DFT results

| Crystal | Case | Functional | Remark | Activation barrier [eV] | Reverse barrier (from the adsorbed products) [eV] |
|---|---|---|---|---|---|
| F-terminated α-quartz SiO$_2$(0001) (9.7 F/nm²) | etch step (*O)SiF3 + *Si-F → *O-*Si + SiF4(g) (SiF4 leaving, with a neighbour's F; once the site has reacted with 1 HF), 1.44 nm² cell | HSE06-D3(BJ)//r2SCAN+rVV10 with a ωB97M-V cluster correction | r2SCAN+rVV10 missed its lab check on barriers | 2.98 | 0.68 |